Simulation summary

crystal & space group & case & theory & remark & change in work of separation per Ca solute atom vs. the undoped crystal, without surface relaxation [eV] & rigid-block cohesive strength estimated at the separation of maximum traction in r2SCAN [GPa] & relative change in peak traction compared with the pure crystal, estimated at the r2SCAN peak opening [%] \\
\hline
AlN (aluminium nitride) & P6$_{3}$mc, No. 186 & brittle cleavage along a (10$\bar{1}$0) sheet of Ca solutes occupying Al lattice sites, B4 structure, planar density of calcium atoms 1.62/nm², equivalent to 1 in 4 primitive cells of the plane, zero net cell charge, atomic layers 1.79 Å apart at the cleavage plane, each half ending in Al and N & r2SCAN+rVV10 on r2SCAN geometries & not checked against measurements & -2.33 & 41.3 & -9.0 \\
Al2O3 & R-3c & cleavage through a sheet of Ca on Al sites in the (01-12) plane, corundum-type structure, 2.05 Ca per nm² or 1 per 2 primitive cells of the plane, neutral cell, cut between atomic planes 1.35 Å apart, with O outermost on both sides & r2SCAN+rVV10 on r2SCAN geometries & not checked against measurements & -1.26 & 40.8 & -8.2 \\